DFT results

1. cadmium iron oxide (CdFe₂O₄) in I4₁/amd, tetragonal, -2% biaxial strain in the (001) plane: DFT-PBEsol unit cell dimension a 5.905 Å, c lattice constant 9.171 Å, ρ 5.984 g cm⁻³, ⟨dNN⟩ 1.999 Å, minimum distance from Fe to its nearest neighbors 1.974 Å, longest Fe–neighbour distance in the first coordination sphere 2.085 Å [measured: unstrained CdFe2O4 (spinel, Fd-3m): density 5.76 g/cm³ (X-ray density)]
2. Zr3Ag in Pm-3m: DFT-PBEsol unit cell dimension a 4.343 Å, ρ 7.733 g cm⁻³, ⟨dNN⟩ 3.071 Å
3. ZrTiSi4 in Amm2, +0.5% biaxial strain in the (001) plane: DFT-PBE unit cell dimension a 3.647 Å, lattice parameter b 3.640 Å, c lattice constant 14.18 Å, ρ 4.437 g cm⁻³, ⟨dNN⟩ 2.554 Å, minimum distance from Ti to its nearest neighbors 2.633 Å
4. MgCdS2 in P3m1, +0.5% uniaxial strain along [1-100]: DFT-PBE unit cell dimension a 4.136 Å, c lattice constant 6.665 Å, ρ 3.390 g cm⁻³, ⟨dNN⟩ 2.494 Å, minimum distance from Cd to its nearest neighbors 2.550 Å, longest Cd–neighbour distance in the first coordination sphere 2.569 Å
5. TiO2 in Pnma, -1.5% biaxial strain in the (001) plane: DFT-PBEsol unit cell dimension a 5.840 Å, lattice parameter b 3.672 Å, c lattice constant 9.169 Å, ρ 2.697 g cm⁻³, ⟨dNN⟩ 1.818 Å, minimum distance from Ti to its nearest neighbors 1.764 Å [measured: unstrained TiO2 (rutile, P42/mnm): density 4.24 g/cm³]
6. lead cobalt zinc sulfide (Pb₂CoZnS₄) in P4/mmm, tetragonal, at 3 GPa: DFT-PBEsol unit cell dimension a 4.370 Å, c lattice constant 9.503 Å, ρ 6.102 g cm⁻³, ⟨dNN⟩ 2.338 Å, minimum distance from Zn to its nearest neighbors 2.110 Å, longest Zn–neighbour distance in the first coordination sphere 2.110 Å
7. Nb₂TaGeO₈ in Pmm2, orthorhombic, at 8 GPa: DFT-PBEsol unit cell dimension a 3.459 Å, lattice parameter b 3.459 Å, c lattice constant 9.947 Å, ρ 7.915 g cm⁻³, ⟨dNN⟩ 2.072 Å, minimum distance from Nb to its nearest neighbors 2.035 Å
8. PdNi3Ge4 in Pm, -1.6% uniaxial strain along [100]: DFT-PBE unit cell dimension a 5.418 Å, lattice parameter b 3.545 Å, c lattice constant 6.004 Å, ρ 8.251 g cm⁻³, ⟨dNN⟩ 2.392 Å, minimum distance from Ni to its nearest neighbors 2.327 Å